Simulation summary

formula & space group & case & functional & remark & result & experiment \\
\hline
CdI2-type GeI$_2$ & P-3m1 & sheet, 2-layer-thick film & HSE06@PBE & - & IP 6.2 eV & - \\
Ca$_2$BaF$_6$ & Immm & - & GGA-PBE & - & V/N 16 Å^3/atom & - \\
rock-salt BaS (001) surface & Fm-3m & 12.9 Å thin film & r2SCAN meta-GGA & - & IP 4.4 eV & BaS (cubic, Fm-3m): ionisation energy = 4.9 eV (298 K, photoelectric threshold) \\
Ge$_5$STe$_4$ (010) surface & Cm & 4.1 Å thin film & DFT-LDA & doubtful: it includes the strain energy of another functional's geometry & surface energy per unit area 0.4 J m-2 & - \\
GaAlInScO$_6$ & R3 & - & r2SCAN meta-GGA & - & electron effective mass 0.36 m0 & - \\
Ga$_2$InP$_2$As & P3m1 & phosphorus-site silicon (SiP) (next to 3 Ga and 1 In), x_Si = 12.5% & GGA-PBEsol & - & cell length a 3.997 Å; c 9.884 Å; ⟨d$_{NN}$⟩ (dopant site, 4-fold coordination) 2.439 Å; atomic volume change ΔΩ/Ω$_0$ 0.462 % & - \\
hcp Cu (0001) surface & - & 12.5 Å thin film & GGA-PBEsol & - & average nearest-neighbor distance ⟨d$_{NN}$⟩ 2.514 Å; height difference between the highest and lowest nuclei in the film 10.34 Å; shortest interatomic distance d$_{min}$ 2.514 Å & - \\
NbTiHf$_2$N$_4$ & Pmn2$_1$ & hafnium-site sodium (NaHf) (site 2 of 2), x_Na = 25% & DFT-LDA & - & average DOS within approximately ±0.4 eV of the Fermi level 0.279 states/eV per atom & - \\